crystal	symmetry	case	functional	result
MnO4V	Cm, monoclinic	-	r2SCAN+U	density ρ 4.47 g/cm³; energy above the convex hull of competing phases 39 meV/atom
BaCdS2	Pnma, orthorhombic	-	HSEsol	calculated bandgap energy 2.80 eV
Cs2N2SZn3	P21/m, monoclinic	-	r2SCAN meta-GGA	V/N 26.6 Å³/atom
O7Si2Ti2	C2/m, monoclinic	non-spin-polarized	r2SCAN meta-GGA	V/N 10.9 Å³/atom